Calculated properties

According to PBEsol, a neutral phosphorus vacancy defect (site 1 of 6) in GaAl₄B₃P₈ in Cm (32-atom simulation cell) has a calculated E_gap (HOMO-LUMO) of 0.000 eV. At the HSE06 level, Ba₃Ru₄Ga₄ in I-42m shows a calculated E_gap (HOMO-LUMO) of 0.000 eV. At the HSE06 level, As substituting for Se in Zn2OSe in I-42d (1 in 8) shows a calculated E_gap (HOMO-LUMO) of 0.708 eV, a net μ_spin per cell of 1 μ_B and a max. atomic spin moment m_s of 0.291 μ_B. According to HSE06, a bismuth substitutional on selenium in Hg₂Zn₂S₃Se in Cm (1/4 substitution) has a calculated E_gap (HOMO-LUMO) of 0.000 eV. At the HSE06 level, a gallium substitutional on mercury (site 1 of 3) in Hg₅ZnTe₆ in Pmm2 (1/10 substitution) shows a calculated E_gap (HOMO-LUMO) of 0.000 eV. At the PBEsol level, a neutral carbon interstitial in AcCN₂F in P2₁/m (40-atom simulation cell) shows a calculated E_gap (HOMO-LUMO) of 0.505 eV. At the r²SCAN level, a tellurium substitutional on selenium in NaCl-type SnSe (1/16 substitution) shows a calculated E_gap (HOMO-LUMO) of 0.000 eV. According to HSE06, In₆N₃PAs₂ in Cm (remark: doubtful: the k-points may have missed a band edge, or a crossing of bands) has a calculated E_gap (HOMO-LUMO) of 0.043 eV. At the HISS level, a neutral oxygen vacancy defect (site 4 of 8) in TiV₃O₈ in Pm (24-atom simulation cell) shows a calculated E_gap (HOMO-LUMO) of 0.692 eV, a net μ_spin per cell of 8 μ_B and a max. atomic spin moment m_s of 1.496 μ_B. At the AM05 level, a cesium substitutional on rubidium (next to 3 Bi and 6 K) in Rb₂K₄SbBi in P-6m2 (1/6 substitution) shows a calculated E_gap (HOMO-LUMO) of 0.072 eV. According to r²SCAN, a tin substitutional on silicon in ZnIn₆SiN₈ in P-42m (1/4 substitution) has a calculated E_gap (HOMO-LUMO) of 0.109 eV. At the mBJ level, a titanium substitutional on zirconium in ZrS in I4₁md (1/18 substitution) shows a calculated E_gap (HOMO-LUMO) of 0.163 eV.